Within r2SCAN, the As–vacancy complex (As_Si–V_C) in 4H-SiC (on the hexagonal site of Si and the quasi-cubic site of C, net spin 1 μB at charge 0 and 0 μB at charge -1) is found to have a configuration-coordinate difference ΔQ between the q = 0 and q = -1 equilibrium geometries of 2.28 amu^½ Å and a largest single-atom relaxation between charge states 0 and -1 of 0.31 Å.
Ge replacing Si in β-Si3N4 (net spin 1 μB at charge -1 and 0 μB at charge -2) was studied in DD-r²SCAN (remark: one charge is never the lowest (negative U); it has rearranged away from the named sites), where its configuration-coordinate difference ΔQ between the q = -1 and q = -2 equilibrium geometries equals 13.77 amu^½ Å and its largest single-atom relaxation between charge states -1 and -2 equals 1.56 Å.
Ni replacing Hf in monoclinic HfO2 (space group P21/c) (net spin 2 μB at charge -2 and 1 μB at charge -3) was studied in HSE06, where its configuration-coordinate difference ΔQ between the q = -2 and q = -3 equilibrium geometries equals 7.68 amu^½ Å and its largest single-atom relaxation between charge states -2 and -3 equals 0.91 Å.
H interstitial near Si3N4 on both polar faces of GaN (0.0 Å into the amorphous Si3N4 from interface 2, the N face, (000-1), of GaN against Si3N4, bonded to 1 N at charge +1, bonded to 1 N at charge -1) was studied in HSE06 (remark: one site in one model; a metastable level; the H stays a proton, with its electrons on the stack's own atoms; this method missed its lab check; includes rebonding), where its configuration-coordinate difference ΔQ between the 0 and -1 charge states equals 7.8 amu^½ Å.